First-principles data

r2SCAN+rVV10 run on clean NiAl(110) surface, Nb atom (bonded to 5 Cl, and to Ni of the surface) of intact adsorbed NbCl5, adsorption density 1.08 nm⁻² finished: minimum bond distance r_min(Nb–Cl) = 2.34 angstrom, largest bonded Nb–Cl distance = 2.53 angstrom, length of the Nb-Ni bond to the substrate = 2.47 angstrom, height z (z = 0 at the top heavy atom of the adsorbate-free surface) = 2.3 angstrom